First-principles data

* FeRh2Co [I-4m2]: GGA-PBEsol mean density of states in a window of roughly ±0.2 eV centred on EF 1.416 states/eV per atom, avg. Fermi velocity vF 2.551 10⁵ m/s, spin polarisation near the Fermi level 10.71 %, Voigt–Reuss–Hill shear modulus 114.9 GPa, Young's modulus E in the Hill approximation 294.2 GPa, elastic constant C11 315.0 GPa
* LiBi3O4At2 [C2], substitutional Cl on the O site (ClO), substitution level 1/12: GGA-PBEsol calculated largest Eg near the Fermi energy 1.037 eV, calculated E_LUMO − E_HOMO 0.000 eV
* Sr2Ca2Au [C2/m], substitutional K on the Sr site (KSr), substitution level 1/12: r2SCAN meta-GGA (remark: doubtful: the cells may differ in a second way, such as a distortion that only some of them made, so their differences needn't come from the stated change) mean density of states in a window of roughly ±0.4 eV centred on EF 0.949 states/eV per atom
* V12Al3Ge [Pmmm], neutral vanadium-site vacancy (v_V) (site 3 of 5), 32-atom supercell, referenced to the pure elements: rMS-RPBEl (remark: doubtful: it includes the strain energy of another functional's geometry) formation enthalpy 2.5 eV
* ordered CrFe2Al0.25Ga0.75 [P-43m]: GGA-PBEsol (remark: doubtful) mean density of states in a window of roughly ±0.4 eV centred on EF 0.861 states/eV per atom, spin polarisation near the Fermi level -18.98 %, largest local magnetic moment (spin contribution) 2.282 μB, CrFe2Al–CrFe2Ga mixing energy (F-43m endmembers as reference) 0.130 meV atom⁻¹
* In3AlN3As [Pm], substitutional Te on the As site (TeAs), substitution level 1/4: r²SCAN+D3(BJ) substitution energy E_sub 0.9 eV
* In2S2Se [C2/c], (001) surface, 6.0 Å film: HSE06 hybrid DFT calculated smallest direct gap 1.878 eV
* Bi2InO4F [C2/m]: r²SCAN+D3(BJ) atomic volume 14 A^3/atom
* ordered Cd0.2Hg0.2Zn0.6Se [Cm]: mTASK calculated energy gap 1.5 eV
* pyrochlore La2Sn2O7, substitutional Si on the Sn site (SiSn), substitution level 1/8: vdW-DF2 calculated largest Eg near the Fermi energy 2.880 eV, calculated E_LUMO − E_HOMO 2.880 eV [measured: undoped La2Sn2O7 (pyrochlore, Fd-3m): band gap = 4.5 eV]
* PbCdSnS3 [P3m1], neutral Cd-on-Sn antisite, 24-atom cell: HSE06 hybrid DFT calculated largest Eg near the Fermi energy 0.757 eV, calculated E_LUMO − E_HOMO 0.757 eV
* Ti2CuAl3 [P63/mmc], neutral Al-site vacancy (VAl), 36-atom supercell, referenced to the pure elements: MACE-MPA-0 (machine-learned potential) formation enthalpy 1.9 eV